When the (11-20) face of WSiC2 (P3m1, #156) (9.3 Å thick film) is calculated with PBEsol, the density of states within about 0.2 eV of the Fermi energy is 0.346 states/eV per atom. When a (001) film of MgAg2 (about 10 Å thick ({0001} on the underlying hexagonal axes), with Hg for the outermost Ag) is calculated with PBEsol (remark: doubtful: the cells may differ in a second way, such as a distortion that only some of them made, so their differences needn't come from the stated change), the density of states within about 0.2 eV of the Fermi energy is 0.341 states/eV per atom. When a thin film exposing the (100) face of TaMoGe2Si2 (around 8 Å in thickness, indices relative to the ordered structure's axes, outermost Ge exchanged for Pd) is calculated with PBEsol, the density of states within about 0.2 eV of the Fermi energy is 0.711 states/eV per atom. We ran PBE on Sn2Ge2C (Cm, #8) (remark: doubtful) and found that its density of states within about 0.2 eV of the Fermi energy is 0.101 states/eV per atom.